First-principles data

sodium hexafluoroscandate in Fm-3m by GW (G0W0 from PBEsol) => computed energy band gap 9.45 eV